Calculated properties

Calculations on a single Mo adatom at a type-A step edge (square microfacet) of Re(0001) with transition-state theory on RPBE with r2SCAN+rVV10's prefactor (remark: the same calculation in r2SCAN+rVV10 missed its lab check on barriers) yield an adatom jump rate per path on the terrace at 25 °C of 63000 s⁻¹, an adatom jump rate per path on the terrace at 100 °C of 2.2e+06 s⁻¹, an adatom jump rate per path on the terrace at 250 °C of 1.3e+08 s⁻¹ and an adatom jump rate per path on the terrace at 400 °C of 1.2e+09 s⁻¹. With transition-state theory on PBEsol with r2SCAN+rVV10's prefactor, we obtain for a single Ag adatom at a B step (with a triangular microfacet) of Au(111) (remark: the same calculation in r2SCAN+rVV10 missed its lab check on barriers) a hopping rate per path for step descent at 25 °C of 5.2e+06 s⁻¹, a hopping rate per path for step descent at 100 °C of 6.6e+07 s⁻¹, a hopping rate per path for step descent at 250 °C of 1.2e+09 s⁻¹ and a hopping rate per path for step descent at 400 °C of 6e+09 s⁻¹. With hybrid DFT (HSE06), we obtain for an O self-interstitial paired with a Cl substitutional on O in m-zirconia (charge -2, spin 1/2, on the O site with 3 Zr at a mean 2.09 Å, about C1 symmetry, nucleus: Zr with 7 O at 2.05 to 2.28 Å, 5.63 Å from the atom with the most spin) (remark: hardly checked against measurements for such a metal; much of the isotropic part may be the PAW potential's error; the isotropic part is numerically unsure by about 3 MHz; the orbital term is left out, and may be large; the isotropic part lacks core polarization) a ⁹¹Zr principal hyperfine coupling constant of smallest magnitude of -4.66 MHz, an intermediate-magnitude principal value of the ⁹¹Zr hyperfine tensor of -5.29 MHz and a largest-magnitude principal value of the ⁹¹Zr hyperfine tensor of -5.50 MHz. With HISS, we obtain for a Si dangling bond (backed by two Si and one O) with added OH near the interface of HfO2/SiO2 on Si(001) (0.5 Å from the bottom SiO2/Si(001) interface (interface 4), on the Si side) (remark: one site in one model; the site was built around H, so may be tight; a lower structure may be missing; not checked against measurements) a reaction energy for passivation exchanging atoms with gas-phase O2 and H2, Fermi level at mid-gap of Si, exothermic negative of -5.03 eV and a H2O passivation energy E_pass with 1/2 H2 evolved (EF = Ev + Eg/2 of Si, exothermic if negative) of -2.27 eV. Calculations on SiC [F-43m] (in tension along [210], other stresses relaxed) with RPBE yield a true tensile stress at 1% strain of 3.85 GPa, a true tensile stress at 2.5% strain of 9.52 GPa, a true tensile stress at 5% strain of 18.5 GPa, a true tensile stress at 7.5% strain of 26.7 GPa, a true tensile stress at 10% strain of 34.0 GPa and a true tensile stress at 12.5% strain of 40.2 GPa. Calculations on a vacancy on the In sublattice paired with a Si substitutional on In in CuAu-I ordered InGaAs2 (atomically ordered alloy, global-minimum geometry for each charge state q) with DFT (r2SCAN) (remark: the spin is unsure; not checked against measurements) yield a lowest eigenvalue of the elastic dipole tensor in charge state 0 (positive for lattice expansion) of -18.7 eV, an intermediate eigenvalue of the elastic dipole tensor in charge state 0 (positive for lattice expansion) of -15.3 eV and a maximum eigenvalue of the elastic dipole tensor Pij for q = 0 (positive = expansive) of -10.7 eV. With r2SCAN+rVV10, we obtain for a surface Zn atom (bonded to 4 O; 1.3 Å below the adsorbate-free surface's top heavy atom; one of 3 alike) beside reacted ZnEt2 (split into C2H5Zn (on O) and C2H5 (on Zn)) on hydroxylated wurtzite ZnO(0001) (5.6 bridging OH/nm²) (at a coverage of 0.92/nm²) (remark: the slab has an unscreened polarization field; other products may be lower) a minimum Zn–O bond length of 1.95 Å and a d_max(Zn–O) of 2.12 Å. Calculations on P21/c HfO2 with 6.25% of the cations replaced by Lu, charge-balanced by O vacancies at 1.56% site concentration (film constrained in plane to the (111) net of the polar phase, biaxially strained by 0%, own lowest-energy orientation, alloy modeled by one Hf30Lu2O63 SQS) with DFT (PBEsol) (remark: not checked against measurements; the monoclinic phase is strongly distorted) yield an energy above the polar Pca2_1 film of 38.5 meV per formula unit. Calculations on Re on Al's site in InAl7N8 [Cm] (an ordered alloy, on the 4b site with 4 N neighbours at a mean 1.90 Å) with DD-RSH-CAM yield a nearest-neighbour Re–N distance, charge state +4 of 1.79 Å, an off-center displacement of Re (charge state +4) of 0.04 Å, a nearest-neighbour Re–N distance, charge state +3 of 1.84 Å, an off-center displacement of Re (charge state +3) of 0.06 Å, a nearest-neighbour Re–N distance, charge state +2 of 1.92 Å and an off-center displacement of Re (charge state +2) of 0.10 Å. Calculations on a P substitutional on Si paired with a P substitutional on Si in sinoite (disilicon dinitride oxide) (charge -1, spin 1/2, about C1 symmetry, nucleus: Si with 1 O at 1.63 Å and 3 N at 1.70 to 1.74 Å, 3.8 Å from the atom with the most spin) with PBEsol on HSE06 geometries (remark: this charge is never the stable one; the isotropic part lacks core polarization) yield a ²⁹Si isotropic hf coupling (Axx + Ayy + Azz)/3 of -5.41 MHz and a b(²⁹Si) (A∥ = a + 2b) of -0.58 MHz. With LAK on r2SCAN geometries, we obtain for an O atom (of a hydroxyl; neighbours Ga at 1.86 Å (which has 5 O), In at 2.16 Å (5 O); H at 1.026 Å; 1.03 Å from the defect) at interstitial H (charge +1; as a hydroxyl; nearest metals In at 2.3 Å, Ga at 2.4 Å, Ga at 2.7 Å, In at 3.0 Å and In at 3.2 Å) in In-Ga-O in the amorphous phase (In:Ga at. ratio 2:1) (remark: such values missed their lab check; a learned potential made the glass; the sign means little, as η is near 1) a nuclear quadrupole coupling constant C_Q of ¹⁷O of -4.00 MHz and a ηQ of 0.74. With TASK on r2SCAN+rVV10 geometries, we obtain for a short-circuited Pt(111)/wurtzite AlN(0001)/Pt(111) capacitor (8 cation planes thick, fcc Pt strained to fit the film, single domain, with 1/3 F added for each outermost cation at its top interface, polarized toward the top interface) (remark: not checked against measurements; an electrode reconstructed) a normal component of the electric field within the film (negative if directed against the polarisation) of -3.6 MV/cm. With r2SCAN on HSE06 geometries, we obtain for an Y substitutional on Zr paired with a Ti substitutional on Hf in HfZrO4 (HZO) [Pc] (polar orthorhombic phase, Hf and Zr in alternate (001) planes, charge 0, spin 1/2, about C1 symmetry, nucleus: Ti with 7 O at 1.93 to 2.29 Å, part of the defect, 2.03 Å from the atom with the most spin) (remark: not checked against measurements; a lower, rearranged state exists) a nuclear quadrupole coupling constant CQ of ⁴⁷Ti of 34.9 MHz. With r2SCAN-D4//ωB97X-D3(BJ), we obtain for the reactant complex of the gas-phase ligand exchange MoCp2Cl2 + Al(CH3)3 → Mo(CH3)Cp2Cl + Al(CH3)2Cl (total electron spin 0) (remark: not checked against measurements; spin-contaminated) an enthalpy minus the summed enthalpies of the isolated reactants, all at 298 K of -84.7 kJ/mol. With PBEsol + Kubo-Greenwood, we obtain for randomly placed As atoms on Ru sites in Ru [P63/mmc] (12.0 per 100 lattice sites, atoms at rest, averaged over directions) a ρ0 of 81.2 uOhm cm and a concentration-normalised residual resistivity of the defects of 6.8 μΩ cm per % of sites. Calculations on an isolated 0.42 nm thick (110) slab of AuAl2 (purple plague) [Fm-3m] (2-atomic-layer-thick film) with PBEsol + non-self-consistent spin-orbit coupling on rescaled r2SCAN geometries yield a Fermi-level DOS per atom of 0.360 states/(eV atom). With RPBE//rev-vdW-DF2, we obtain for H2O2* → 2 OH* on Cl-precovered Mo(110) (8.9 Cl/nm²) (1.12 nm² of surface per periodic cell) (remark: the barrier may be too high, as the path starts above the reactants' lowest state; the layer rearranges into a higher form than its reference, and a lower one may exist; the saddle is mainly another motion than the bond's breaking) an energy of the activated complex relative to the reactant in the gas phase of 1.47 eV. With LAK ΔSCF on r2SCAN geometries, we obtain for a Hf atom (bonded to 5 O at 2.03 to 2.27 Å and 1 N at 2.05 Å; bonded to the added N; 3.0 Å into the monoclinic HfO2(010) from the electrode's outer plane) at N on O's site (1.5 Å into the monoclinic HfO2(010) from the electrode's outer plane) in a stack of monoclinic HfO2(010) sandwiched between TiN(001) electrodes with an excess of 7.5 O atoms/nm² (remark: atoms' shifts narrowly missed their lab check; one small model of the interface; includes a wider rearrangement of the stack; the frozen core made Hf's shifts 21% too large in test molecules) an EB(Hf 4f, with defect) − EB(Hf 4f, same atom without defect) of -0.21 eV. With LDA on r2SCAN+rVV10 geometries, we obtain for a short-circuited TiN(111)/ZrO2(001)/TiN(111) capacitor with a polar Pca2_1 film and Ti-terminated electrodes (8 cation planes thick, rock-salt TiN strained to fit the film, abrupt single-domain model, polarization counted from cubic fluorite, with 1/2 O removed for each outermost cation at its top interface, polarized toward the top interface) (remark: not checked against measurements; a band edge is near the Fermi level in r2SCAN+rVV10, so carriers may spill into the film; electrons in the film probably pin an interface's barrier; a band edge is near the Fermi level in r2SCAN+rVV10, so carriers may spill into the film in the reference capacitor; electrons in the film probably pin an interface's barrier in the reference capacitor) an n-type Schottky barrier shift at the top interface with respect to the stoichiometric case of -0.02 eV. With DFT (PBEsol), we obtain for Ru grain-boundary diffusion in fcc Cu along the Σ5 (210)[001] symmetric tilt boundary (remark: the same calculation in r2SCAN missed its lab check) an excess energy of Ru on a substitutional site over the most favorable Ru configuration there of 0.00 eV, an energy of the Ru–vacancy pair on the Cu lattice sites above the Ru ground-state configuration there of 0.39 eV and an energy penalty for Ru as an interstitial or interstitialcy relative to its most stable state there of 0.19 eV. With harmonic transition-state theory on r2SCAN+rVV10//rev-vdW-DF2, we obtain for the reaction Ir(cyclo[CCH2CH2CHCHCH2CH2CH])(MeCp)* → Ir(MeCp)* + cyclo[CCH2CH2CHCHCH2CH2CH]* on Ir(100) (remark: the same calculation in rev-vdW-DF2 missed its lab check on barriers; a much lower path may exist; no saddle, and the path may rise further) a log10(k_rev/s⁻¹) at 300 °C, per site at unit coverages of -1.6. Calculations on an O atom (bonded to 3 In and 1 Ga; 3.80 Å from the defect) at an O vacancy (charge 0; the missing O was bonded to 3 In; nearest metals In at 1.9 Å, In at 1.9 Å, In at 2.5 Å, In at 3.0 Å and Ga at 3.4 Å) in amorphous mixed oxide of indium, gallium and zinc in the atomic proportions 3:2:1 with LAK on r2SCAN geometries (remark: such values missed their lab check; a learned potential made the glass) yield a nuclear quadrupole coupling constant C_Q of ¹⁷O of -1.77 MHz. With ωB97M-V//r2SCAN+rVV10, we obtain for the ligand transfer F* + AlCl(CH3)2 → CH3* + AlFCl(CH3), which hands CH3 to the added Al atom (originally bonded to 5 F) on AlF3/α-AlF3(01-12) with one AlF3 unit added (simulation cell with a 1.92 nm² cross-section parallel to the surface) (remark: not checked against measurements) a ΔE of the deepest bound state found vs. the separated reactants of -3.00 eV and an energy of the separated products relative to the most strongly bound state found of 2.82 eV. Calculations on the reactant complex of the gas-phase reaction MoO2(acac)2 + SiH(NH2)3 → MoH(O)2(acac) + Si(NH2)3(OC(CH3)(CHC(O)(CH3))) (singlet; second reactant: a molecular model of a hydride on nitride; surface modeled: silicon nitride; acac: acetylacetonate) with ωB97X-D3(BJ) yield a S_rel (298 K, 1 bar, separated reactants as zero) of -164.1 J/(mol K) and a Hirshfeld charge of the first reactant fragment of 0.07 e.